First-principles data

Calculations on an As vacancy near the interface of Al2O3 on In-terminated InAs(001) (8.2 Å into the InAs from interface 2, the lower cation-terminated (001) face of InAs against Al2O3, at a site bonded to 4 In) with r²SCAN (remark: one site in one model; shallow levels aren't counted) yield a charge state with the lowest formation energy at every Fermi level in the InAs gap of 1 e.
With r²SCAN, we obtain for an O vacancy (charge 0) in a-InGaZnO₄ (cooling rate 3 K/ps) (remark: not checked against measurements; a learned potential made the glass; with the core hole its sign may differ; some sites may ionize in a larger cell; some sites include a lasting rearrangement of the glass) an initial-state O 1s core-level shift (CLS) in binding energy versus the same atoms in the pristine host, averaged first over O within a 4 Å radius of the defect and then over 31 defect sites of 0.00 eV, an initial-state O 1s core-level shift (CLS) in binding energy, averaged over O within a 4 Å radius of the defect versus the same atoms in the pristine host, lowest among 31 defect sites of -0.14 eV, a ΔBE(O 1s) (initial state, with defect minus without for the same atoms, mean over O at r ≤ 4 Å from the defect, max over 31 sites) of 0.12 eV and a 1σ scatter in the initial-state O 1s XPS binding-energy shift among 31 sites, each averaged over the O within 4 Å of the defect, relative to the same atoms without it of 0.08 eV.
With optB88-vdW on rev-vdW-DF2 geometries, we obtain for an ordered monolayer of the phosphonic acid C2H7O3P (R-PO(OH)2 → RPO3H* + ½ H2, R = ethyl) on bare NiAl(110) surface (grafting density 3.46 molecules/nm², 2 per simulation cell) (remark: not checked against measurements) a grafting energy per molecule from the vapour onto the ungrafted surface (favourable when negative) of -2.64 eV.
Calculations on interstitial C at the Σ3 (112)[11̄0] symmetric tilt grain boundary in fluorite CoSi₂ (1.04 nm² per solute atom) with PBEsol (remark: not checked against measurements; it's nearly two separate defects in one place) yield a segregation energy from its most stable form, which pushes one Co off its site into an interstice, in bulk CoSi2 (negative if bound) (most stable site) of -0.59 eV.
Calculations on an H on metal at an O vacancy holding one H (charge -1; with two electrons trapped on metals) in amorphous ternary oxide containing indium and zinc in a mole ratio of 1 to 5 with HSE06 on r2SCAN geometries (remark: such values missed their lab check, which had only other elements; a learned potential made the glass; most sites may ionize in a larger cell; some sites include a lasting rearrangement of the glass; most sites are probably less stable than at charge +1) yield an average absolute value of C_Q(²H) across 19 sites of 0.057 MHz, a smallest absolute ²H quadrupole coupling constant C_Q among 19 sites of 0.032 MHz, a magnitude of the ²H NQCC C_Q, highest of 19 sites of 0.091 MHz, a spread (1 s.d.) in the absolute value of the nuclear quadrupole coupling constant C_Q of ²H among 19 sites of 0.018 MHz, a mean magnitude of the nuclear quadrupole coupling constant C_Q of ²H over the 7 sites bonded to 2 Zn of 0.070 MHz and a mean magnitude of the nuclear quadrupole coupling constant C_Q of ²H over the 7 sites bonded to 3 Zn of 0.051 MHz.
Calculations on a hydrogen–zinc defect pair (Hᵢ–Zn_{Sn}) in rutile stannic oxide (charge 0, spin 1/2, about C1 symmetry, nucleus: Sn with 6 O at 2.05 to 2.08 Å, 4.85 Å from the atom with the most spin) with DD-PBE0 on HSE06 geometries yield a local spin population from Voronoi analysis of 0.000 electrons.
Calculations on a nitrogen–nitrogen defect pair (N_{O}–N_{O}) in hexagonal lanthanum(III) oxide (P3̄m1, no. 164) (charge +3, spin 1/2, on the O site with 4 La at a mean 2.39 Å and the O site with 4 La at a mean 2.39 Å, about Ci symmetry, nucleus: La with 6 O at 2.34 to 2.71 Å and 1 N at 2.98 Å, 2.98 Å from the atom with the most spin, mean of 2 alike) with PBEsol on HSE06 geometries yield a local spin population from Voronoi analysis of 0.002 electrons.
Calculations on a silicon–oxygen defect pair (Si_{Ga}–O_{As}) in zincblende gallium(III) arsenide (F4̄3m, no. 216) (charge -1, spin 1/2, about Cs symmetry, nucleus: As with 4 Ga at 2.43 to 2.55 Å, 2.55 Å from the atom with the most spin, mean of 2 alike) with r2SCAN on HSE06 geometries (remark: this charge is never the stable one) yield an eQV_zz/h at the ⁷⁵As nucleus of -30.0 MHz and a local spin population from Voronoi analysis of 0.029 electrons.
With HSE06 on r2SCAN geometries, we obtain for an O atom (bonded to 2 In and 2 Zn; 3.56 Å from the defect) at interstitial H (charge -1; as a hydroxyl; nearest metals Zn at 2.4 Å, Zn at 2.5 Å, In at 2.7 Å, In at 3.0 Å and Zn at 3.1 Å) in amorphous phase of In-Ga-Zn-O with 5:1:3 cation stoichiometry (remark: such values missed their lab check; a learned potential made the glass; it may ionize in a larger cell; metals trap two of the electrons, and in HSE06 such forms are almost never as stable as charge +1) a ¹⁷O quadrupolar coupling constant C_Q of 3.45 MHz.
Calculations on the formation of NH₂* and H* from NH₃* on the Al/Co-terminated CoAl(110) slab with AlCl preadsorbed at a surface density of 6.6 nm⁻² (periodic surface cell of 0.91 square nanometres) with rev-vdW-DF2 (remark: not checked against measurements) yield a ΔrE for separately adsorbed species of -0.18 eV.
With r²SCAN, we obtain for an O atom (neighbours Ga at 1.87 Å (which has 4 O), Zn at 2.00 Å (4 O), Zn at 2.07 Å (4 O), Zn at 2.15 Å (4 O); 3.15 Å from the defect) at an O vacancy (charge +2; the missing O was bonded to 1 In, 1 Ga and 2 Zn; nearest metals Zn at 2.6 Å, In at 2.6 Å, Ga at 2.7 Å, Zn at 2.8 Å and Ga at 3.2 Å) in amorphous phase of In-Ga-Zn-O with 1:1:4 cation stoichiometry (remark: not checked against measurements; a learned potential made the glass; without the cell's charged background, about 0.2 eV higher per unit of positive charge; with the core hole its sign may differ) an O 1s XPS binding energy shift (initial-state approximation) referenced to the mean of all O sites in the defect-free film of 0.82 eV and a defect-induced initial-state shift in the O 1s binding energy of the same atom of 0.76 eV.
With ωB97X-D3(BJ), we obtain for the gas-phase ligand exchange WH3Br2 + BH3 → WH4Br + BH2Br a bond length r(W–Br) (reactant 1, reacting bond) of 2.37 Å, a W–Br Mayer bond order in the first reactant (reacting bond) of 1.20, a q(W) (Hirshfeld, reactant 1) of 0.35 e, a second reactant's reacting B–H bond length of 1.20 Å, a Mayer bond order of the reacting B-H bond in the second reactant of 0.98 and a Hirshfeld charge on B in the second reactant of 0.18 e.
Calculations on a vacancy–hafnium defect pair (V_{N}–Hf_{Si}) in beta-trisilicon tetranitride (N site with 3 Si ligands, mean bond length 1.73 Å, net spin moment 0 μB when the charge is +3 and 1 μB when it is +2, metastable geometry at charge +2) with DD-r2SCAN (remark: one charge is never the lowest (negative U); one vibration describes it poorly; such values missed their lab check) yield a Huang–Rhys factor S for relaxation in charge state +3 from the geometry of charge state +2 of 48, an effective phonon energy ħΩ in charge state +3, along the +3/+2 configuration coordinate of 28 meV, a Huang–Rhys factor S for relaxation in charge state +2 from the geometry of charge state +3 of 39, an effective phonon energy ħΩ in charge state +2, along the +3/+2 configuration coordinate of 42 meV and a 0 K emission peak width (FWHM) for capture of a CBM electron by the +3 charge state of 0.50 eV.
With ωB97M-V//r2SCAN+rVV10, we obtain for adsorbed ClF₃ on hydroxylated bixbyite-type In₂O₃(111), 3.4 bridging OH/nm² (coverage 0.56 per nm², reacted: split into OFCl (with O from the surface, unbound) and 2 × F (on In), 2 Cl-F bonds opened) (remark: not checked against measurements; other products may be lower) an energy of reactive adsorption from the gas phase, negative for exothermic adsorption of -3.06 eV.
With r²SCAN, we obtain for a hydrogen–tin defect pair (Hᵢ–Sn_{Hf}) in monoclinic hafnium dioxide (total magnetic moment 1 μB for q = -2 and 0 μB for q = -3) (remark: one charge is never the lowest (negative U); the pair isn't bound at some charges; the host also self-traps holes; such values missed their lab check) a PL FWHM (0 K, hole capture, initial charge -3) of 0.48 eV.
Calculations on scission of Mo(CO)₆* into Mo(CO)₅* and CO* on Si-terminated MoSi₂ (112) in its tetragonal form, precovered with 3.6 N(CH₃)₂ per nm² (periodic surface cell of 1.65 square nanometres) with r2SCAN+rVV10//rev-vdW-DF2 (remark: the same calculation in rev-vdW-DF2 missed its lab check on clean surfaces' barriers; it binds differently on the clean surface) yield an ETS(covered) − ETS(clean), both relative to the gas phase of 0.72 eV.